First-principles data

a-InGaZnO₄ (low density, 5.24 g/cc), O atom (bonded to 3 In and 1 Zn; 3.96 Å from the defect) at interstitial H (charge +1; as a hydroxyl; nearest metals In at 2.6 Å, Zn at 2.6 Å, Ga at 2.7 Å, In at 2.8 Å and Zn at 2.8 Å) by r²SCAN (remark: such values missed their lab check; a learned potential made the glass) → ¹⁷O QCC (C_Q) 2.19 MHz, electric field gradient asymmetry parameter 0.62
α-cristobalite SiO₂(101) with 4.9 Q3 silanols (single Si-OH) per nm², reaction B-O-H* + Hf(NMe2)4 → B-O-Hf(NMe2)3* + HNMe2 (next cycle's ligand exchange; following O-H* + BCl3 → O-BCl2* + HCl and then O-BCl2* + H2O → O-BCl(OH)* + HCl and then O-BCl(OH)* + H2O → O-B(OH)2* + HCl; the grafted B is bonded to one O of the surface), A = 1.63 nm² per surface cell by transition-state theory on rev-vdW-DF2//r2SCAN+rVV10 (remark: r2SCAN+rVV10 missed its lab check on barriers; a lower path may exist; the products lie above the transition state) → log10(k/s⁻¹) from the adsorbed state at 100 °C 7.0, log10(k/s⁻¹) from the adsorbed state at 200 °C 8.2, log10(k/s⁻¹) from the adsorbed state at 300 °C 8.9, log10(k/s⁻¹) from the adsorbed state at 400 °C 9.5
Si(100)-(2×1), with one H on each dimer atom, Br atom (bonded to Si of the surface; one of 2 alike) of reacted Br2 (split into 2 × Br (on Si)), coverage 0.85 per nm² by r2SCAN on r2SCAN+rVV10 geometries (remark: other products may be lower) → Bader charge on Br in the ground state -0.68 e, Br Bader charge (core-hole state, incl. hole charge) 0.03 e, adsorbate's uptake of Bader electrons in response to core ionisation (overstates the charge transfer) 0.26
C-doped Σ11 (332)[11̄0] symmetric tilt grain boundary in bcc Mo, solute replacing Mo at 0.8 Å from the GB plane, coverage of 1 atom per 0.93 nm² by r²SCAN (remark: this method missed its lab check; the solute relaxes over 1 Å off that site) → E_seg vs. interstitial solute in bulk Mo (E_seg < 0: segregation favored) -0.37 eV
HfO₂(1̄11) (monoclinic, chlorinated surface, 9.2 Cl/nm²), reaction Hf(C2H5)4* → Hf vacancy + Hf(C2H5)4(g) at a top Hf atom (originally bonded to 4 O and 3 Cl), surface area of 1.31 nm² per cell by ωB97M-V//r2SCAN+rVV10 (remark: not checked against measurements; includes the strain of a crowded layer; may include a rearrangement of the surface) → desorption energy (E_des) of the etch product 1.65 eV
indium cluster (n = 3) on a bare alpha-phase Al₂O₃(0001) substrate, lowest-energy structure found, unreacted with the surface by GGA-PBEsol (remark: the same calculation in r2SCAN+rVV10 missed its lab check; the flat form isn't level) → energy per atom to break the cluster up completely into isolated adatoms on the surface 0.38 eV, single-atom removal energy, referenced to an isolated adatom on the surface 0.32 eV, average energy per atom needed to remove all atoms of the cluster from the surface to vacuum as free atoms 2.01 eV